Calculated properties

Task: estimate the GGA-PBE result for Hf3CrN4 (No. 221) (using the Hf3TiN4 cell parameters).
Answer: K_0 252 GPa

Task: estimate the MACE-MPA-0 (machine-learned potential) result for NbWSi4 (No. 65).
Answer: K_0 248 GPa

Q: What does AM05 give for fluorite-type PtSn2 (Fm-3m)?
A: The K_0 is 107 GPa.

Q: What does rev-vdW-DF2 give for InS (No. 194)?
A: The K_0 is 30 GPa.